Crystal & System & Theory & Remark & Change in work function on coating (the step in the vacuum level, with no band bending) [eV] \\
\hline
uncoated rutile-phase SnO$_2$(110) & ordered monolayer of the carboxylic acid C13H10O2 (R-COOH → RCOO* + H*, R = biphenyl-4-yl, H* on a surface anion), surface density 4.66 molecules per nm², 2 in each cell & r2SCAN+rVV10 on rev-vdW-DF2 geometries & this kind of calculation missed its lab check; sensitive to the slab's thickness; such changes were mostly too negative; not every molecule is bonded to the surface; protons moved, so the layer isn't quite the equation's product & -2.92 \\